Simulation summary

| formula | symmetry | functional | remark | alloy formation enthalpy from the I4/m parent compounds AuLi₄ and CuLi₄ [meV atom⁻¹] |
|---|---|---|---|---|
| Li₁₆Au₃Cu | I4/m | WC | doubtful: it includes the strain energy of another functional's geometry | 0.316 |